Calculated properties

With HSE06, we obtain for the Ga vacancy in gallium(III) arsenide (charge 0, spin 3/2, about C3v symmetry, nucleus: As with 3 Ga at 2.46 Å, with the most spin) (remark: the isotropic part lacks core polarization; in a test radical the isotropic part was over 25% off the all-electron value) an isotropic ⁷⁵As hyperfine coupling a of 113 MHz and an axial ⁷⁵As hyperfine coupling b (A∥ = a + 2b) of 61.0 MHz.

With HSE06, we obtain for As substituting for N in beta-silicon nitride (charge -1, spin 1/2, on the N site with 3 Si at a mean 1.74 Å, about C1 symmetry, nucleus: As with 3 Si at 2.15 to 2.25 Å, part of the defect, 2.25 Å from the atom with the most spin) (remark: this charge is never the stable one; the isotropic part lacks core polarization; in a test radical the isotropic part was over 25% off the all-electron value) an isotropic ⁷⁵As hyperfine coupling a of 11.1 MHz and an axial ⁷⁵As hyperfine coupling b (A∥ = a + 2b) of 2.14 MHz.

With PBEsol on HSE06 geometries, we obtain for an interstitial H atom next to As substituting for Si in 4H-silicon carbide (4H polytype, charge +1, spin 1/2, on the quasi-cubic site of Si, about Cs symmetry, nucleus: As with 3 C at 1.92 Å, part of the defect and with the most spin) (remark: this charge is never the stable one; the isotropic part lacks core polarization; in a test radical the isotropic part was over 25% off the all-electron value) an isotropic ⁷⁵As hyperfine coupling a of 1418 MHz and an axial ⁷⁵As hyperfine coupling b (A∥ = a + 2b) of 131 MHz.

Calculations on As substituting for N in aluminum nitride (charge +1, spin 1/2, about C3v symmetry, nucleus: As with 4 Al at 2.27 to 2.47 Å, part of the defect and with the most spin) with DD-PBE0 on HSE06 geometries (remark: the isotropic part lacks core polarization) yield an isotropic ⁷⁵As hyperfine coupling a of -20.9 MHz and an axial ⁷⁵As hyperfine coupling b (A∥ = a + 2b) of 205 MHz.

Calculations on B substituting for Si next to As substituting for Si in alpha-quartz silicon dioxide (charge +1, spin 1/2, about C1 symmetry, nucleus: As with 4 O at 1.66 to 1.68 Å, part of the defect, 3.92 Å from the atom with the most spin) with HSE06 (remark: HSE06, which gave the structure, may spread the hole too far; the isotropic part lacks core polarization; in a test radical the isotropic part was over 25% off the all-electron value) yield an isotropic ⁷⁵As hyperfine coupling a of -7.99 MHz and an axial ⁷⁵As hyperfine coupling b (A∥ = a + 2b) of -0.07 MHz.

Calculations on an interstitial C atom next to an As substitutional in silicon (charge 0, spin 1/2, about Cs symmetry, nucleus: As with 1 C at 1.90 Å and 2 Si at 2.34 Å, part of the defect, 1.9 Å from the atom with the most spin) with DD-PBE0 on HSE06 geometries (remark: sensitive to the k-mesh; the isotropic part lacks core polarization) yield an isotropic ⁷⁵As hyperfine coupling a of -15.5 MHz and an axial ⁷⁵As hyperfine coupling b (A∥ = a + 2b) of -4.35 MHz.